Computed values

antipolar orthorhombic Pbca Hf$_{0.5}$Zr$_{0.5}$O$_2$ with a zinc cation fraction of 3.12% and a compensating oxygen-vacancy concentration of 1.56% of O sites (epitaxial constraint: polar phase (111), biaxial strain -2%, orientation of lowest energy for this phase, 1 SQS, Zr$_{16}$Hf$_{15}$ZnO$_{63}$) was studied in HSE06 on r²SCAN+rVV10 geometries (remark: not checked against measurements), where its highest filled level relative to the polar Pca21 film's (aligned at the anions) equals -0.14 eV and its lowest empty level relative to the polar Pca21 film's (aligned at the anions) equals 0.06 eV.